First-principles data

## Cs2TiNiH6 (cesium titanium nickel hydride) (space group P4/mmm)
r2SCAN+rVV10 results
remark: the magnetic order is undecided
net spin moment: 0.11 Bohr magnetons per atom

## CuPH2 (space group P4222)
r2SCAN+rVV10 results
net spin moment: 0.00 Bohr magnetons per atom

## Ta7Ga intermetallic (space group P4/mmm)
DFT (r2SCAN) results
net spin moment: 0.00 Bohr magnetons per atom

## CaBaPBr (space group R3m)
r2SCAN+rVV10 results
net spin moment: 0.00 Bohr magnetons per atom

## Y2NH2 (space group P-3m1)
optB86b-vdW results
net spin moment: 0.00 Bohr magnetons per atom

## MgTe3 (space group Im-3m)
DFT (r2SCAN) results
net spin moment: 0.00 Bohr magnetons per atom

## PtAuZn2 intermetallic (space group P4/mmm)
DFT (r2SCAN) results
net spin moment: 0.00 Bohr magnetons per atom

## MgTa3H8 (magnesium tantalum hydride) (space group Pm-3m)
DFT (r2SCAN) results
net spin moment: 0.00 Bohr magnetons per atom

## La6InAl (space group P4/mmm)
r2SCAN+rVV10 results
net spin moment: 0.00 Bohr magnetons per atom

## SrNi4Sn2 intermetallic (space group I4/mcm)
DFT (r2SCAN) results
net spin moment: 0.00 Bohr magnetons per atom

## Ag2PbSnTe3 (space group Pnma)
r2SCAN+rVV10 results
net spin moment: 0.00 Bohr magnetons per atom

## Sc2O2S (space group P63/mmc)
r2SCAN+rVV10 results
net spin moment: 0.00 Bohr magnetons per atom

## SrCaTi2O6 (strontium calcium titanium oxide) (space group Ama2)
r2SCAN+rVV10 results
net spin moment: 0.00 Bohr magnetons per atom

## AlSbI6 (space group C2/m)
r2SCAN+D4 results
net spin moment: 0.00 Bohr magnetons per atom

## Y2O2IBr (space group P4mm)
r2SCAN+rVV10 results
net spin moment: 0.00 Bohr magnetons per atom

## Cs2Zn10P3I13 (space group Cm)
r2SCAN+rVV10 results
net spin moment: 0.00 Bohr magnetons per atom

## Ta2AlC (tantalum aluminum carbide) (space group P-3m1)
DFT (r2SCAN) results
net spin moment: 0.00 Bohr magnetons per atom

## g-carbon nitride (space group P-6m2)
r2SCAN+rVV10 results
net spin moment: 0.00 Bohr magnetons per atom

## Na2SiN2 (space group Ibam)
DFT (r2SCAN) results
net spin moment: 0.00 Bohr magnetons per atom

## W4ReP5 (tungsten rhenium phosphide) (space group P-6m2)
DFT (r2SCAN) results
net spin moment: 0.00 Bohr magnetons per atom

## CuBeGe3As5 (space group P1)
DFT (r2SCAN) results
net spin moment: 0.00 Bohr magnetons per atom

## TiNbB4 (titanium niobium boride) (space group P6/mmm)
DFT (r2SCAN) results
net spin moment: 0.00 Bohr magnetons per atom

## Pd3CuIn2 intermetallic (space group P-3m1)
DFT (PBEsol) results
net spin moment: 0.00 Bohr magnetons per atom

## NdInS2 (neodymium indium sulfide) (space group Fd-3m)
r2SCAN+rVV10 results
remark: 4f moments left out
net spin moment: 0.00 Bohr magnetons per atom

## Al2GaAsS3 (space group Cm)
r2SCAN+rVV10 results
net spin moment: 0.00 Bohr magnetons per atom

## CsCl-type BiTh
r2SCAN+rVV10 results
net spin moment: 0.36 Bohr magnetons per atom

## AcGaF6 (actinium gallium fluoride) (space group R-3m)
r2SCAN+rVV10 results
net spin moment: 0.00 Bohr magnetons per atom

## Na2CdZnF6 (sodium cadmium zinc fluoride) (space group R3)
DFT (r2SCAN) results
net spin moment: 0.00 Bohr magnetons per atom

## SbOBr (antimony oxybromide) (space group Pmn21)
r2SCAN+D4 results
net spin moment: 0.00 Bohr magnetons per atom

## Li3SnBi2 intermetallic (space group P4/mmm)
r2SCAN+rVV10 results
net spin moment: 0.00 Bohr magnetons per atom

## Ta4NiGe (space group I422)
DFT (r2SCAN) results
net spin moment: 0.00 Bohr magnetons per atom

## NaLi3Zn2I8 (sodium lithium zinc iodide) (space group P21/m)
r2SCAN+rVV10 results
net spin moment: 0.00 Bohr magnetons per atom